When P at the As position in trigonal SrInAl2As (P3m1, #156) (substituted fraction x = 1/6) is calculated with PBEsol, the substitution energy is -0.03 eV.
When In at the Ga position in zinc-blende gallium bismide (substituted fraction x = 1/16) is calculated with PBEsol, the substitution energy is 0.07 eV.
We ran PBEsol on Cl at the Se position in 2H-WSSe (substituted fraction x = 1/8) (remark: doubtful: it includes the strain energy of another functional's geometry) and found that its substitution energy is 0.88 eV.
When Ge at the Sb position in gamma-magnesium silver antimonide (substituted fraction x = 1/8) is calculated with r2SCAN (remark: doubtful), the substitution energy is 0.50 eV.